First-principles data

With DFT (r2SCAN), we obtain for orthorhombic Na$_{6}$Te$_{5}$ (Imm2) (element: Te) an avg. screening shift (Te 3d5/2) of 0.96 eV. Calculations on trigonal Al$_{2}$Cl$_{2}$Te$_{4}$Zr (P-3m1) (element: Te) with DFT (r2SCAN) yield an avg. screening shift (Te 3d5/2) of 0.96 eV. Calculations on rhombohedral In$_{2}$Te$_{3}$Tl$_{2}$ (R-3m) (element: Te) with DFT (r2SCAN) yield an avg. screening shift (Te 3d5/2) of 0.59 eV. Calculations on Pb5Al2Te8 (P-3m1) (element: Te) with DFT (r2SCAN) yield an avg. screening shift (Te 3d5/2) of 0.61 eV. With DFT (r2SCAN), we obtain for trigonal Al$_{3}$PbTe$_{4}$ (P-3m1) (element: Te) an avg. screening shift (Te 3d5/2) of 0.89 eV.